* clean TiN (100) facet, (2,4-dimethylpentadienyl)(ethylcyclopentadienyl)ruthenium adsorbed on a full inhibitor layer of acetic acid (bound by AcOH → C2H3O2* + ½ H2; 5.6 per nm²), 1.78 nm² supercell: rev-vdW-DF2//r2SCAN+rVV10 (remark: not checked against measurements; its electronic state is in doubt) molecular adsorption energy (negative if bound) -0.46 eV